With LDA, we obtain for a sheet of SnGeBi4Te8 in C2/m, #12 (layer number N = 1) (remark: doubtful: it includes the strain energy of another functional's geometry) a formation energy of -0.15 eV per atom.